Calculated properties

gas-phase dissociative electron attachment e⁻ + Hf(MeCp)(NMe2) → Hf(MeCp)⁻ + NMe2 by PBE0-D3(BJ)//ωB97X-D3(BJ) (remark: not checked against measurements; a ground state's spin is unsure) -> E_th (thermochemical, 0 K) 3.30 eV
gas-phase dissociative electron attachment e⁻ + GaMe(NMe2)2 → GaMe(NMe2) + NMe2⁻ by B2GP-PLYP-D3(BJ)//ωB97X-D3(BJ) (remark: not checked against measurements) -> E_th (thermochemical, 0 K) 2.78 eV
gas-phase dissociative electron attachment e⁻ + PH2(tBu) → PH2⁻ + tBu by ωB97M-V//ωB97X-D3(BJ) (remark: not checked against measurements) -> E_th (thermochemical, 0 K) 1.56 eV
the gas-phase ion-pair formation e⁻ + OsBr2 → OsBr⁺ + Br⁻ + e⁻ by r²SCAN-D4//ωB97X-D3(BJ) (remark: not checked against measurements) -> E_th (thermochemical, 0 K) 8.55 eV
gas-phase dissociative electron attachment e⁻ + Si(CH2SiMe3)(OMe)3 → Si(OMe)3 + CH2SiMe3⁻ by B2GP-PLYP-D3(BJ)//ωB97X-D3(BJ) (remark: not checked against measurements) -> E_th (thermochemical, 0 K) 3.38 eV
gas-phase ion-pair formation e⁻ + BH(NMe2)2 → B(NMe2)2⁺ + H⁻ + e⁻ by CCSD(T)//ωB97X-D3(BJ) (remark: not checked against measurements) -> E_th (thermochemical, 0 K) 8.71 eV
gas-phase negative ion formation via e⁻ + RuF₃Cl → RuF₂Cl⁻ + F by PBE0-D3(BJ)//ωB97X-D3(BJ) (remark: not checked against measurements; a ground state's spin is unsure) -> E_th (thermochemical, 0 K) 0.18 eV
the gas-phase dissociative ionization e⁻ + Si(OMe) → Si⁺ + OCH3 + 2 e⁻ by CCSD(T)//ωB97X-D3(BJ) (remark: not checked against measurements) -> E_th (thermochemical, 0 K) 12.66 eV